Simulation summary

SiCl₄ adsorbed on a bare amorphous Al₂O₃ slab, coverage 0.90 per nm², intact; r2SCAN+rVV10 (remark: one small patch, and a learned potential made the glass; at best metastable, as a reacted form is lower in r2SCAN+rVV10); min. d(Cl–Al), adsorbate Cl to surface Al: 2.75 Å; largest change in d(Si–Cl) from the free to the adsorbed molecule: 0.055 Å
adsorbed BCl₃ on bare Al(111), coverage 0.91 per nm², intact; r2SCAN+rVV10; min. d(Cl–Al), adsorbate Cl to surface Al: 2.47 Å; min. d(B–Al), adsorbate B to surface Al: 2.22 Å; largest change in d(B–Cl) from the free to the adsorbed molecule: 0.208 Å